Simulation summary

When Mn replacing Si at the (114)[1-10] STGB in C11b MoSi2 (ground-state solute position, one solute per 0.81 nm² of boundary) is calculated with r²SCAN, the shortest Mn-Si distance from the solute is 2.21 Å, the shortest Mn-Mo distance from the solute is 2.58 Å, the Bader charge of the Mn solute is 0.04 e, the Hirshfeld magnetic moment of the Mn solute is 2.30 μB and the Voronoi volume of the Mn solute is 12.7 Å³.